DFT results

According to DFT-PBE, In4AuAlAs5P [Cm] has a mean distance from the Au site to its 4 nearest neighbours of 2.535 Å. At the PBE+D3(BJ) level, Au₂Ga₂SSe₃ [P3m1] (remark: doubtful) shows a mean distance from the Au site to its 4 nearest neighbours of 2.557 Å. At the PBE+D3(BJ) level, Au3Ga3Se5Te [Cm] shows a mean distance from the Au site to its 4 nearest neighbours of 2.552 Å. According to DFT-PBE, sodium aurate (NaAuO₂) [C2/m] has a mean distance from the Au site to its 4 nearest neighbours of 2.033 Å. According to DFT-PBE, AuBS₂ [I4̄2d] (remark: doubtful) has a mean distance from the Au site to its 4 nearest neighbours of 2.509 Å. At the DFT-PBE level, Au2Ga3AlP6 [Cm] shows a mean distance from the Au site to its 4 nearest neighbours of 2.429 Å.